Formula, Case, Method, Remark, Highest occupied state relative to that of the polar Pca2_1 film (anion alignment) [eV], "CBM relative to the polar Pca21 film's CBM, anion-aligned [eV]"
polar orthorhombic (Pca21) ZrO2 with Sc on 6.25% of the cation sites and compensating vacancies on 1.56% of the O sites, "clamped to the polar phase's (001) plane at -1% biaxial strain, in its own lowest orientation, one quasi-random Zr30Sc2O63 cell", HSE06 on r2SCAN+rVV10 geometries, not checked against measurements, 0.00, 0.00
"strontium-doped HfO2 in the polar Pca2_1 phase, Sr on 3.12% of cation sites with compensating V_O on 1.56% of O sites", "in-plane cell vectors of the polar phase's (111) plane scaled by +2% biaxial strain, own orientation of lowest energy, one special quasi-random Hf31SrO63 cell", HSE06 on r2SCAN+rVV10 geometries, not checked against measurements, 0.00, 0.00
"yttrium-doped Hf0.5Zr0.5O2 in the polar Pca2_1 phase, Y on 6.25% of cation sites with compensating V_O on 1.56% of O sites", "in-plane cell vectors of the polar phase's (111) plane scaled by +2% biaxial strain, own orientation of lowest energy, one special quasi-random Hf15Zr15Y2O63 cell", HSE06 on r2SCAN+rVV10 geometries, not checked against measurements, 0.00, 0.00
polar orthorhombic (Pca21) Hf0.5Zr0.5O2 with Mg on 3.12% of the cation sites and compensating vacancies on 1.56% of the O sites, "clamped to the polar phase's (111) plane at -1% biaxial strain, in its own lowest orientation, one quasi-random Zr16Hf15MgO63 cell", HSE06 on r2SCAN+rVV10 geometries, not checked against measurements, 0.00, 0.00
antipolar orthorhombic (Pbca) ZrO2 with Ti on 6.25% of the cation sites, "clamped to the polar phase's (111) plane at +3% biaxial strain, in its own lowest orientation, one quasi-random Zr30Ti2O64 cell", HSE06 on r2SCAN+rVV10 geometries, not checked against measurements; the polar phase is strongly distorted, 0.03, -0.25
"barium-doped HfO2 in the polar Pca2_1 phase, Ba on 3.12% of cation sites with compensating V_O on 1.56% of O sites", "in-plane cell vectors of the polar phase's (001) plane scaled by 0% biaxial strain, own orientation of lowest energy, one special quasi-random Hf31BaO63 cell", HSE06 on r2SCAN+rVV10 geometries, not checked against measurements, 0.00, 0.00
antipolar orthorhombic (Pbca) ZrO2 with Sr on 3.12% of the cation sites and compensating vacancies on 1.56% of the O sites, "clamped to the polar phase's (001) plane at +2% biaxial strain, in its own lowest orientation, one quasi-random Zr31SrO63 cell", HSE06 on r2SCAN+rVV10 geometries, not checked against measurements, -0.10, 0.22
Ti-doped antipolar orthorhombic Pbca Hf0.5Zr0.5O2 with 6.25% of the cation sites occupied by Ti, "in-plane cell vectors of the polar phase's (111) plane scaled by +2% biaxial strain, own orientation of lowest energy, one special quasi-random Hf15Zr15Ti2O64 cell", HSE06 on r2SCAN+rVV10 geometries, not checked against measurements, -0.03, -0.19
polar orthorhombic (Pca21) ZrO2 with Ba on 3.12% of the cation sites and compensating vacancies on 1.56% of the O sites, "clamped to the polar phase's (001) plane at +3% biaxial strain, in its own lowest orientation, one quasi-random Zr31BaO63 cell", HSE06 on r2SCAN+rVV10 geometries, not checked against measurements, -0.11, 0.13
Ti-doped antipolar orthorhombic Pbca HfO2 with 6.25% of the cation sites occupied by Ti, "in-plane cell vectors of the polar phase's (111) plane scaled by +1% biaxial strain, own orientation of lowest energy, one special quasi-random Hf30Ti2O64 cell", HSE06 on r2SCAN+rVV10 geometries, not checked against measurements, -0.08, -0.13
"tetragonal ZrO2:Ge (P42/nmc, Ge at 6.25% of cations)", "in-plane cell vectors of the polar phase's (001) plane scaled by -1% biaxial strain, own orientation of lowest energy, one special quasi-random Zr30Ge2O64 cell", HSE06 on r2SCAN+rVV10 geometries, not checked against measurements, -0.15, 0.33
"orthorhombic antipolar ZrO2 (space group No. 61, Pbca) containing gadolinium on 6.25% of its cation sites and charge-balancing oxygen vacancies on 1.56% of its O sites", "in-plane cell vectors of the polar phase's (111) plane scaled by +2% biaxial strain, own orientation of lowest energy, one special quasi-random Zr30Gd2O63 cell", HSE06 on r2SCAN+rVV10 geometries, not checked against measurements; 4f levels left out, -0.07, -0.04
"orthorhombic antipolar Hf0.5Zr0.5O2 (space group No. 61, Pbca) containing gallium on 6.25% of its cation sites and charge-balancing oxygen vacancies on 1.56% of its O sites", "in-plane cell vectors of the polar phase's (001) plane scaled by 0% biaxial strain, own orientation of lowest energy, one special quasi-random Hf15Zr15Ga2O63 cell", HSE06 on r2SCAN+rVV10 geometries, not checked against measurements, 0.00, 0.08
"vacancy-compensated Sc-doped Hf0.5Zr0.5O2 (monoclinic, P21/c) with 6.25% Sc on cation sites and 1.56% vacancies on O sites", "in-plane cell vectors of the polar phase's (001) plane scaled by +3% biaxial strain, own orientation of lowest energy, one special quasi-random Hf15Zr15Sc2O63 cell", HSE06 on r2SCAN+rVV10 geometries, not checked against measurements, 0.06, 0.11
tetragonal (P42/nmc) Hf0.5Zr0.5O2 with Al on 6.25% of the cation sites and compensating vacancies on 1.56% of the O sites, "clamped to the polar phase's (001) plane at -1% biaxial strain, in its own lowest orientation, one quasi-random Hf15Zr15Al2O63 cell", HSE06 on r2SCAN+rVV10 geometries, not checked against measurements, -0.15, 0.34
monoclinic HfO2 (P21/c), "in-plane lattice fixed to the polar phase's (101) plane at -2% biaxial strain, most stable orientation of this phase", HSE06 on r2SCAN+rVV10 geometries, not checked against measurements; the monoclinic phase is strongly distorted, -0.10, 0.04
"tetragonal ZrO2:Ce (P42/nmc, Ce at 6.25% of cations)", "in-plane cell vectors of the polar phase's (001) plane scaled by +1% biaxial strain, own orientation of lowest energy, one special quasi-random Zr30Ce2O64 cell", HSE06 on r2SCAN+rVV10 geometries, not checked against measurements, -0.19, 0.07
"vacancy-compensated Al-doped ZrO2 (monoclinic, P21/c) with 6.25% Al on cation sites and 1.56% vacancies on O sites", "in-plane cell vectors of the polar phase's (111) plane scaled by +2% biaxial strain, own orientation of lowest energy, one special quasi-random Zr30Al2O63 cell", HSE06 on r2SCAN+rVV10 geometries, not checked against measurements; the polar phase is strongly distorted, -0.08, 0.15
Pca2₁ Hf0.5Zr0.5O2 with 6.25% Ce on the cation sites, "in-plane cell vectors of the polar phase's (001) plane scaled by -3% biaxial strain, own orientation of lowest energy, one special quasi-random Hf15Zr15Ce2O64 cell", HSE06 on r2SCAN+rVV10 geometries, not checked against measurements, -0.09, -0.14
antipolar orthorhombic (Pbca) HfO2 with Mg on 3.12% of the cation sites and compensating vacancies on 1.56% of the O sites, "clamped to the polar phase's (001) plane at -1% biaxial strain, in its own lowest orientation, one quasi-random Hf31MgO63 cell", HSE06 on r2SCAN+rVV10 geometries, not checked against measurements, -0.10, -0.01
"tetragonal HfO2:Si (P42/nmc, Si at 6.25% of cations)", "in-plane cell vectors of the polar phase's (001) plane scaled by -3% biaxial strain, own orientation of lowest energy, one special quasi-random Hf30Si2O64 cell", HSE06 on r2SCAN+rVV10 geometries, "not checked against measurements; the tetragonal cell is distorted, and is tetragonal only on average", -0.12, 0.07
Ce-doped monoclinic HfO2 (P21/c) with 6.25% of cation sites substituted, "in-plane cell vectors of the polar phase's (111) plane scaled by -2% biaxial strain, own orientation of lowest energy, one special quasi-random Hf30Ce2O64 cell", HSE06 on r2SCAN+rVV10 geometries, not checked against measurements; the monoclinic phase is strongly distorted, -0.12, -0.05
antipolar orthorhombic (Pbca) HfO2 with Ca on 3.12% of the cation sites and compensating vacancies on 1.56% of the O sites, "clamped to the polar phase's (111) plane at +2% biaxial strain, in its own lowest orientation, one quasi-random Hf31CaO63 cell", HSE06 on r2SCAN+rVV10 geometries, not checked against measurements, -0.06, 0.53
polar orthorhombic (Pca21) ZrO2, "clamped to the polar phase's (001) plane at +3% biaxial strain, in its own lowest orientation", HSE06 on r2SCAN+rVV10 geometries, not checked against measurements, -0.02, -0.19